r2SCAN meta-GGA run on rhombohedral LaAlO3 [R-3c], (11-20) surface finished: surface energy = 1.51 J/m²
r2SCAN meta-GGA run on tetragonal YAg₄Al₂ [I4/mmm, no. 139], (211) facet finished: surface energy = 1.19 J/m²
r2SCAN meta-GGA run on orthorhombic Zr₂GaSi [Amm2, no. 38], (001) facet finished: surface energy = 1.83 J/m²
r2SCAN meta-GGA run on Ti3ZnN [Cmcm], (001) surface finished: surface energy = 2.15 J/m²
r2SCAN meta-GGA run on pyrite-type CdSe₂ [Pa3̄, no. 205], (100) facet finished: surface energy = 0.27 J/m²
r²SCAN+rVV10 run on trigonal MgCd₄Te₅ [P3m1, no. 156], (112̄0) facet finished: surface energy = 0.36 J/m²
r2SCAN meta-GGA run on Ta2Nb3Mo2 [R-3m], (11-20) surface finished: surface energy = 2.56 J/m²
r²SCAN+U+rVV10 run on CoTeO3 [Pnma], (001) surface finished: surface energy = 0.58 J/m²
r2SCAN meta-GGA run on hexagonal Rh₂Zn₃Sn₂ [P6₃/mmc, no. 194], (101̄2) facet finished: surface energy = 1.18 J/m²
r²SCAN+rVV10 run on monoclinic NdGaTe₂ [P2₁/m, no. 11], (101) facet finished: surface energy = 0.60 J/m²
r²SCAN+rVV10 run on orthorhombic PtSi [Pnma], (111) surface finished: surface energy = 1.64 J/m²
r²SCAN+rVV10 run on delta′-Ti₂N, (100) facet finished: surface energy = 2.27 J/m²